Computed values

Task: estimate the RPBE-D3//r2SCAN+rVV10 result for EtOH adsorbed on bare monoclinic ZrO2(-111) (coverage 0.75 per nm², intact).
Answer: adsorption energy (negative if bound) -1.19 eV

Task: estimate the RPA+rSE@PBEsol//r2SCAN+rVV10 result for SiH3(NMe2) adsorbed on Si(100)-(2×1), with one Cl on each dimer atom (intact molecule, surface coverage 0.85 nm^-2) (remark: not checked against measurements).
Answer: adsorption energy (negative if bound) -0.34 eV

Task: estimate the optB88-vdW//rev-vdW-DF2 result for AlH2(acac) adsorbed on Rh(111) (acac: acetylacetonate) (remark: the same calculation in rev-vdW-DF2 missed its lab check; some starts fell apart, so it may be short-lived).
Answer: adsorption energy (negative if bound) -2.41 eV and formation energy (against Al(s), CH4(g), H2O(g) and H2(g)) 1.48 eV

Q: What does RPBE-D3//r2SCAN+rVV10 give for (3-aminopropyl)triethoxysilane adsorbed on amorphous HfO2 with 6.7 OH per nm² (intact molecule, surface coverage 0.42 nm^-2) (remark: not checked against measurements; one small patch, and a learned potential made the glass)?
A: The adsorption energy (negative if bound) is -1.99 eV.